Simulation summary

With r²SCAN+U, we obtain for a (10-14) slab of CdNiO2 [R-3m, rhombohedral] an ionization potential of 4.88 eV.

Calculations on a (10-11) slab of boron subphosphide [R-3m, rhombohedral] with DFT-r2SCAN yield an ionization potential of 6.06 eV.

Calculations on a (0 0 1) slab of thallium gallium diselenide [P41212, tetragonal] with r²SCAN+rVV10 yield an ionization potential of 5.39 eV.

Calculations on a (0001) slab of AlGeSe [P-3m1, trigonal] with r²SCAN+rVV10 yield an ionization potential of 4.46 eV.

Calculations on a (1 0 0) slab of beryllium aluminate [Fd-3m, cubic] with DFT-r2SCAN yield an ionization potential of 6.95 eV.

With DFT-r2SCAN, we obtain for a (2 1 0) slab of CaMgPb [Pnma, orthorhombic] an ionization potential of 3.99 eV.

Calculations on the (100) surface of TiO2 [C2/c] with DFT-r2SCAN yield an ionization potential of 8.06 eV. When TiO2 (phase not stated) is measured, the ionisation energy is 7.3 eV.

Calculations on a (1 0 -1) slab of CuNi2O3 [C2/m, monoclinic] with r²SCAN+U yield an ionization potential of 5.13 eV.

With DFT-r2SCAN, we obtain for a (1 1 1) slab of Ba2BrLiO6 [Fm-3m, cubic] an ionization potential of 4.57 eV.

With DFT-r2SCAN, we obtain for the (100) surface of Zn2Co3AlS8 [P-43m] (no spin) an ionization potential of 5.50 eV.

Calculations on the (10-12) surface of La2MoO6 [P-3] with DFT-r2SCAN yield an ionization potential of 6.34 eV.

Calculations on a (0 1 0) slab of Li2O6RuV [Pc, monoclinic] with DFT-r2SCAN yield an ionization potential of 6.39 eV.

With r²SCAN+U+rVV10, we obtain for a (0 0 1) slab of CdGeMnO4 [P4122, tetragonal] an ionization potential of 4.76 eV.

Calculations on the (110) surface of CuHg2NiO4 [P2/c] with DFT-r2SCAN yield an ionization potential of 4.80 eV.

Calculations on a (0 0 1) slab of copper(II) thiocyanate [P-1, triclinic] with r²SCAN+rVV10 yield an ionization potential of 6.30 eV.

Calculations on a (3-1-21) slab of Cr7LaNi6O18 [R-3, rhombohedral] with DFT-r2SCAN yield an ionization potential of 4.06 eV.

With DFT-r2SCAN, we obtain for a (1 0 0) slab of B2C2Mg [Pnnm, orthorhombic] an ionization potential of 2.51 eV.

With DFT-r2SCAN, we obtain for a (1 0 -2) slab of Co3La2O7 [P21, monoclinic] an ionization potential of 4.63 eV.

With r²SCAN+rVV10, we obtain for a (0 1 0) slab of F2Mo5O14 [Cm, monoclinic] an ionization potential of 8.91 eV.

Calculations on the (111) surface of S [Pa-3] with r²SCAN+D4 yield an ionization potential of 6.08 eV.

Calculations on the (11-24) surface of NiAs-type MgTe [P63/mmc] with r²SCAN+rVV10 yield an ionization potential of 5.28 eV.

Calculations on the (010) surface of CuGaAs2Se2 [Cm] with DFT-r2SCAN yield an ionization potential of 4.94 eV.

Calculations on a (10-10) slab of H2Mg2O5Si [P31m, trigonal] with r²SCAN+rVV10 yield an ionization potential of 6.11 eV.

Calculations on the (100) surface of Hg2CdSeS2 [Cmc21] with r²SCAN+rVV10 yield an ionization potential of 5.42 eV.

Calculations on the (010) surface of BaSbTe3 [P212121] with DFT-r2SCAN yield an ionization potential of 4.90 eV.

Calculations on a (1 1 -1) slab of BiCr2O5 [P21/c, monoclinic] with DFT-r2SCAN yield an ionization potential of 4.68 eV.

Calculations on a (0001) slab of Po2Sb2Te [R-3m, rhombohedral] with r²SCAN+D4 yield an ionization potential of 4.60 eV.

With r²SCAN+rVV10, we obtain for a (1 0 -3) slab of As14Cs8MoO4 [C2, monoclinic] an ionization potential of 3.22 eV.

Calculations on a (1 1 1) slab of carbon dioxide-I with r²SCAN+rVV10 yield an ionization potential of 9.23 eV.

Calculations on a (1 2 1) slab of Be5N4Zn [Pmmn, orthorhombic] with DFT-r2SCAN yield an ionization potential of 4.18 eV.

With DFT-r2SCAN, we obtain for a (2 0 -1) slab of B2MoO6 [C2, monoclinic] an ionization potential of 8.41 eV.

With DFT-r2SCAN, we obtain for the (100) surface of Si4C2ON2 [Pnma] an ionization potential of 6.82 eV.